crystal & symmetry & system & theory & remark & result & observed \\
\hline
tetragonal Mn1 O6 Sn1 Sr2 & P4/mmm, tetragonal & - & DFT-PBE & not the ground state & density 5.827 g/cm³; mean distance to the nearest neighbour 2.105 Å; lattice constant a 3.993 Å; lattice constant c 7.953 Å; mean distance from the Sn site to its 6 nearest neighbours 2.032 Å & - \\
tetragonal Cd2 Mg1 Se4 Zn1 & I-4, tetragonal & - & DFT-PBE & - & density 4.777 g/cm³; mean distance to the nearest neighbour 2.554 Å; lattice constant a 6.034 Å; lattice constant c 12.04 Å; mean distance from the Se site to its 4 nearest neighbours 2.613 Å & - \\
tetragonal Ge4 Pb1 & I-4m2, tetragonal & - & DFT-PBEsol & - & density 6.315 g/cm³; mean distance to the nearest neighbour 2.536 Å; lattice constant a 4.179 Å; lattice constant c 29.98 Å; mean distance from the Ge site to its 4 nearest neighbours 2.547 Å & - \\
rhombohedral Al2 In1 N5 Sc2 & R3m, rhombohedral & R3m ordering, 12% unlike pairs & DFT-PBEsol & - & density 5.281 g/cm³; mean distance to the nearest neighbour 2.152 Å; lattice constant a 3.088 Å; lattice constant c 75.10 Å & - \\
rhombohedral As2 S1 Te2 & R3m, rhombohedral & - & PBE+D3(BJ) & - & density 6.063 g/cm³; mean distance to the nearest neighbour 2.727 Å; lattice constant a 3.913 Å; lattice constant c 27.08 Å; mean distance from the As site to its first shell of neighbours 2.805 Å & - \\
rhombohedral Li2 Mo1 O6 Sn1 & R3, rhombohedral & - & DFT-PBE & - & density 5.031 g/cm³; mean distance to the nearest neighbour 1.948 Å; lattice constant a 5.187 Å; lattice constant c 13.79 Å; mean distance from the Sn site to its 6 nearest neighbours 2.089 Å & - \\
monoclinic Ga1 S2 Se2 Ta1 & Pm, monoclinic & - & PBE+D3(BJ) & - & density 5.968 g/cm³; mean distance to the nearest neighbour 2.435 Å; lattice constant a 5.828 Å; lattice constant b 3.504 Å; lattice constant c 6.458 Å; β of the conventional cell 93.97 ° & - \\
Co2GeSi & P4/mmm & - & DFT-PBE & - & density 7.717 g/cm³; mean distance to the nearest neighbour 2.439 Å; lattice constant a 2.775 Å; lattice constant c 6.109 Å; mean distance from the Co site to its 13 nearest neighbours 2.596 Å & - \\
trigonal Cr1 N2 Ta1 & P-3m1, trigonal & - & DFT-PBE & - & density 11.06 g/cm³; mean distance to the nearest neighbour 2.118 Å; lattice constant a 2.887 Å; lattice constant c 5.428 Å; mean distance from the Cr site to its 6 nearest neighbours 2.084 Å & - \\
HfSi2C2Sn & P3m1 & - & DFT-PBEsol & - & density 6.678 g/cm³; mean distance to the nearest neighbour 2.124 Å; lattice constant a 3.233 Å; lattice constant c 20.73 Å; mean distance from the Hf site to its 4 nearest neighbours 2.788 Å & - \\
zinc-blende GaP & F-43m & -1% biaxial strain in the (110) plane & DFT-PBEsol & - & density 4.226 g/cm³; mean distance to the nearest neighbour 2.337 Å; shortest distance from Ga to its first shell of neighbours 2.337 Å; longest distance from Ga to its first shell of neighbours 2.348 Å; strain normal to the (110) plane 0.573 % & unstrained GaP (F-43m): density 4.13 g/cm³ (theoretical density) \\
β-plumbic oxide & P4_2/mnm, tetragonal & - & DFT-r2SCAN & - & density 9.332 g/cm³; mean distance to the nearest neighbour 2.170 Å; lattice constant a 4.994 Å; lattice constant c 3.413 Å; mean distance from the Pb site to its 6 nearest neighbours 2.179 Å & density 9.375 g/cm³ (β, single crystal), a = 4.93, c = 3.37 Å (rutile) \\
Ga2ZnSnO6 & P-6m2 & - & DFT-PBEsol & - & density 6.040 g/cm³; mean distance to the nearest neighbour 1.978 Å; lattice constant a 3.341 Å; lattice constant c 11.93 Å; mean distance from the Ga site to its 3 nearest neighbours 2.015 Å & - \\
tetragonal tungsten monophosphide (WP) & I4_1md, tetragonal & - & DFT (LDA) & - & density 12.59 g/cm³; mean distance to the nearest neighbour 2.440 Å; lattice constant a 3.199 Å; lattice constant c 11.07 Å; mean distance from the W site to its 6 nearest neighbours 2.443 Å & WP (Pnma): density 12.4 g/cm³ \\
orthorhombic PSN (Pb2ScNbO6) & Pmm2, orthorhombic & - & rev-vdW-DF2 & - & density 7.764 g/cm³; mean distance to the nearest neighbour 2.053 Å; lattice constant a 4.031 Å; lattice constant b 8.110 Å; lattice constant c 4.241 Å; mean distance from the Sc site to its 5 nearest neighbours 2.073 Å & - \\
L12 PtFe3 & Pm-3m & - & DFT-PBE & - & density 11.58 g/cm³; mean distance to the nearest neighbour 2.639 Å; lattice constant a 3.733 Å; mean distance from the Fe site to its 12 nearest neighbours 2.639 Å & a = 3.727 Å (Cu3Au type (L1_2)) \\
tetragonal Co2 Pt1 Ru1 Si8 & P4/mmm, tetragonal & - & DFT-PBEsol & - & density 6.390 g/cm³; mean distance to the nearest neighbour 2.330 Å; lattice constant a 5.354 Å; lattice constant c 5.790 Å; mean distance from the Pt site to its 8 nearest neighbours 2.494 Å & - \\
orthorhombic Pb2 S6 Sc1 Ta1 & Pmma, orthorhombic & - & DFT-PBE & - & density 5.986 g/cm³; mean distance to the nearest neighbour 2.551 Å; lattice constant a 9.535 Å; lattice constant b 6.952 Å; lattice constant c 6.970 Å & - \\
tetragonal zinc orthogermanate (Zn2GeO4) & I-42d, tetragonal & - & DFT-PBEsol & - & density 5.254 g/cm³; mean distance to the nearest neighbour 1.823 Å; lattice constant a 7.137 Å; lattice constant c 6.637 Å; mean distance from the Ge site to its 4 nearest neighbours 1.769 Å & Zn2GeO4 (hexagonal, R-3): density 4.82 g/cm³ \\
Hf3CoPd2Ge3 & Amm2 & - & DFT-PBE & - & density 11.44 g/cm³; mean distance to the nearest neighbour 2.565 Å; lattice constant a 3.863 Å; lattice constant b 11.78 Å; lattice constant c 6.539 Å; mean distance from the Hf site to its first shell of neighbours 2.896 Å & - \\
trigonal C2 Nb1 Si1 & P3m1, trigonal & P3m1 ordering, 38% unlike pairs & DFT-PBE & - & density 4.859 g/cm³; mean distance to the nearest neighbour 1.968 Å; lattice constant a 3.221 Å; lattice constant c 22.06 Å & - \\
rhombohedral Al2 Hf1 O6 Pb1 & R32, rhombohedral & - & DFT-PBE & - & density 8.250 g/cm³; mean distance to the nearest neighbour 1.992 Å; lattice constant a 5.350 Å; lattice constant c 13.05 Å; mean distance from the Pb site to its 12 nearest neighbours 2.706 Å & - \\
tetragonal Bi1 In1 N4 Sc2 & P4/mmm, tetragonal & - & DFT-PBEsol & - & density 7.516 g/cm³; mean distance to the nearest neighbour 2.342 Å; lattice constant a 4.684 Å; lattice constant c 4.731 Å; mean distance from the Bi site to its 6 nearest neighbours 2.350 Å & - \\
rock-salt titanium(IV) carbide & Fm-3m, cubic & - & DFT-PBEsol & - & density 5.026 g/cm³; mean distance to the nearest neighbour 2.147 Å; lattice constant a 4.293 Å; mean distance from the Ti site to its 6 nearest neighbours 2.147 Å & density 4.93 g/cm³ (cubic, 293 K), a = 4.33 Å (fcc) \\
perovskite potassium trifluoroferrate(II) & - & - & DFT-PBEsol & not the ground state & density 3.699 g/cm³; mean distance to the nearest neighbour 2.212 Å; lattice constant a 4.086 Å; mean distance from the Fe site to its 6 nearest neighbours 2.043 Å & a = 4.122 Å (perovskite, 298 K, cubic) \\
trigonal C3 Hf1 Nb1 Ta1 & P3m1, trigonal & - & DFT (LDA) & - & density 12.07 g/cm³; mean distance to the nearest neighbour 2.226 Å; lattice constant a 3.165 Å; lattice constant c 7.743 Å; mean distance from the Hf site to its 6 nearest neighbours 2.267 Å & - \\
orthorhombic Fe1 Mn1 Ni5 Pt1 & Immm, orthorhombic & - & DFT-PBEsol & - & density 10.90 g/cm³; mean distance to the nearest neighbour 2.478 Å; lattice constant a 7.116 Å; lattice constant b 7.163 Å; lattice constant c 7.164 Å & - \\
cubic elemental iron (Fe) & Fm-3m, cubic & ε_biax = +0.8% in the (001) plane & DFT-PBEsol & doubtful & density 9.344 g/cm³; mean distance to the nearest neighbour 2.406 Å; shortest distance from Fe to its first shell of neighbours 2.406 Å; longest distance from Fe to its first shell of neighbours 2.425 Å; strain normal to the (001) plane -0.799 % & unstrained Fe (α, bcc, Im-3m): density 7.87 g/cm³ (298 K) \\
Hf2TiC3 & Immm & - & DFT-PBEsol & - & density 10.61 g/cm³; mean distance to the nearest neighbour 2.235 Å; lattice constant a 3.192 Å; lattice constant b 4.521 Å; lattice constant c 9.562 Å; mean distance from the Ti site to its 6 nearest neighbours 2.232 Å & - \\
fluorite-type Al2Cu & - & - & DFT-PBE & - & density 4.047 g/cm³; mean distance to the nearest neighbour 2.502 Å; lattice constant a 5.778 Å; shortest distance from Cu to another atom 2.502 Å & Al2Cu (C16, I4/mcm): density 4.357 g/cm³ \\
Ga7As3Sb4 & Cm & - & DFT-r2SCAN & - & density 5.450 g/cm³; mean distance to the nearest neighbour 2.521 Å; lattice constant a 18.23 Å; lattice constant b 4.204 Å; lattice constant c 10.28 Å; β of the conventional cell 111.8 ° & - \\
cubic Co3 Fe1 & Pm-3m, cubic & - & DFT-PBE & - & density 8.665 g/cm³; mean distance to the nearest neighbour 2.507 Å; lattice constant a 3.546 Å; mean distance from the Co site to its 12 nearest neighbours 2.507 Å & - \\